bare Mo(110) vs. amorphous Si3N4, NH2 and NH densities 4.3 and 4.3 nm⁻², initial uptake of Mo(C6H6)2 after the inhibitor bis(dimethylamino)dimethylsilane (100 Pa; a full layer wherever it stays), precursor partial pressure 10 Pa by transition-state theory on r2SCAN+rVV10 (no better than guessing on published processes) (remark: this method missed its lab check on sticking probabilities; first steps on ideal surfaces, not a film's selectivity; one patch of a glass that a learned potential made; the limits are for a further step that takes 1 s or no time; the slab has a lower form; this approach missed its lab check on selectivity; uptake on Mo(110) may be too high; uptake on Si3N4 may be too low) → lower bound on log10 of the ratio of uptake rates, Mo(110) to Si3N4, at 150 °C 0.4, lower bound on log10 of the ratio of uptake rates, Mo(110) to Si3N4, at 250 °C 0.4, lower bound on log10 of the ratio of uptake rates, Mo(110) to Si3N4, at 350 °C 0.4, upper estimate of log10 of the uptake rate on Mo(110) relative to Si3N4 at 150 °C 4.1, upper estimate of log10 of the uptake rate on Mo(110) relative to Si3N4 at 250 °C 3.2, upper estimate of log10 of the uptake rate on Mo(110) relative to Si3N4 at 350 °C 2.6